First-principles data

## VPtSi (110) surface (space group F-43m), slab thickness = 8.1 Å
DFT (LDA) results
remark: doubtful: it includes the strain energy of another functional's geometry
surface energy per unit area: 2.20 J m⁻²

## Ga4AlP5 (100) surface (space group Imm2), slab thickness = 5.8 Å
DFT (PBE) results
surface energy per unit area: 0.84 J m⁻²

## manganese (Mn) (space group Fm-3m), (111) surface, slab thickness = 6.1 Å
MEAM (force field) results
surface energy per unit area: 1.33 J m⁻²

## Ca3Sr (space group Pm-3m), (111) surface, 9.7 Å film
DFT (PBEsol) results
surface energy per unit area: 0.48 J m⁻²

## TiTaSi4 (010) surface (space group Amm2), slab thickness = 3.5 Å
DFT (PBE) results
remark: doubtful: it includes the strain energy of another functional's geometry
surface energy per unit area: 2.02 J m⁻²

## rock-salt tin selenide (001) surface, slab thickness = 6.0 Å
DFT (PBEsol) results
remark: doubtful: it includes the strain energy of another functional's geometry
surface energy per unit area: 0.15 J m⁻²

## TaMoN2 (10-10) surface (space group P-3m1), slab thickness = 9.9 Å
DFT (PBEsol) results
remark: doubtful: it includes the strain energy of another functional's geometry
surface energy per unit area: 2.30 J m⁻²

## zinc-blende cadmium telluride (110) surface, slab thickness = 4.6 Å
DFT (PBE) results
remark: doubtful: it includes the strain energy of another functional's geometry
surface energy per unit area: 0.15 J m⁻²

## EuZn2PAs (11-20) surface (space group P3m1), slab thickness = 6.1 Å
DFT (PBEsol) results
surface energy per unit area: 0.85 J m⁻²

## AuGa (001) surface (space group Pnma), slab thickness = 12.9 Å
optB88-vdW results
remark: doubtful: it includes the strain energy of another functional's geometry
surface energy per unit area: 1.03 J m⁻²

## zirconium carbide (ZrC) (space group R3m), (11-20) surface, slab thickness = 6.6 Å
DFT (PBE) results
surface energy per unit area: 2.08 J m⁻²
measured: ZrC (Fm-3m): mean surface energy 0.9 J/m²

## GaAlS3 (001) surface (space group C2/m), slab thickness = 13.5 Å
PBE+D3 results
remark: doubtful: it includes the strain energy of another functional's geometry
surface energy per unit area: 0.81 J m⁻²

## Cu3Sn (space group Pmmn), (100) surface, 8.7 Å film
DFT (PBEsol) results
surface energy per unit area: 1.36 J m⁻²

## Ru3RhCo2Al6 (100) surface (space group P2/m), slab thickness = 6.2 Å
MACE-MPA-0 (machine-learned potential) results
surface energy per unit area: 2.34 J m⁻²

## Al2PAs (11-20) surface (space group R3m), slab thickness = 7.9 Å
PBE+D3 results
remark: doubtful: it includes the strain energy of another functional's geometry
surface energy per unit area: 1.00 J m⁻²

## TiW2 (space group C2/m), (100) surface, 7.8 Å film
EAM (force field) results
surface energy per unit area: 2.24 J m⁻²

## Ga3SbS4 (100) surface (space group I4/mmm), slab thickness = 5.4 Å
DFT (PBEsol) results
surface energy per unit area: 0.23 J m⁻²

## Be3ZnS2Se2 (space group R3m), (11-20) surface, 9.0 Å film
PET-OMat-S (machine-learned potential) results
surface energy per unit area: 0.28 J m⁻²

## In2GaAlO6 (space group R-3), (11-20) surface, 7.9 Å film
SevenNet-0+D3(BJ) (machine-learned potential) results
surface energy per unit area: 1.09 J m⁻²

## NiCu3 (010) surface (space group C2/m), slab thickness = 7.5 Å
WC results
remark: doubtful: it includes the strain energy of another functional's geometry
surface energy per unit area: 2.10 J m⁻²

## In2GaN2As (010) surface (space group Imm2), slab thickness = 3.7 Å
DFT (r2SCAN) results
remark: doubtful: it includes the strain energy of another functional's geometry
surface energy per unit area: 0.64 J m⁻²

## rock-salt LiCl (space group Fm-3m), (110) surface, 12.6 Å film
WC results
remark: doubtful: it includes the strain energy of another functional's geometry
surface energy per unit area: 0.36 J m⁻²

## Fe4CoPt5 (110) surface (space group P4/mmm), slab thickness = 3.8 Å
EAM (force field) results
surface energy per unit area: 2.74 J m⁻²

## ZrSiSe (space group P4/nmm), (100) surface, 3.6 Å film
DFT (PBEsol) results
surface energy per unit area: 1.16 J m⁻²

## SnSiO4 (100) surface (space group P-421m), slab thickness = 8.9 Å
DFT (PBEsol) results
surface energy per unit area: 1.07 J m⁻²

## Fe2Ni3 (10-11) surface (space group R-3m), slab thickness = 8.5 Å
MACE-MPA-0 (machine-learned potential) results
surface energy per unit area: 2.47 J m⁻²

## zinc-blende ZnSe (110) surface (space group F-43m), slab thickness = 10.0 Å
DFT (PBEsol) results
surface energy per unit area: 0.42 J m⁻²
measured: surface energy 0.6 J/m² ((110) face, fracture energy, fracture experiments)

## Hf4NbC5 (110) surface (space group I4/mmm), slab thickness = 6.9 Å
DFT (r2SCAN) results
remark: doubtful: it includes the strain energy of another functional's geometry
surface energy per unit area: 1.77 J m⁻²

## Ni3Ga4 (001) surface (space group C2/m), slab thickness = 9.3 Å
WC results
remark: doubtful: it includes the strain energy of another functional's geometry
surface energy per unit area: 1.31 J m⁻²

## PtNiSi2 (100) surface (space group Pmn21), slab thickness = 6.9 Å
PET-OMat-S (machine-learned potential) results
surface energy per unit area: 1.50 J m⁻²

## CrAlB3 (010) surface (space group Cm), slab thickness = 5.9 Å
DFT (PBE) results
remark: doubtful: it includes the strain energy of another functional's geometry
surface energy per unit area: 2.37 J m⁻²

## 9R-zinc sulfide (11-20) surface (space group R3m), slab thickness = 3.8 Å
PET-MAD-S 1.6 (machine-learned potential) results
surface energy per unit area: 0.44 J m⁻²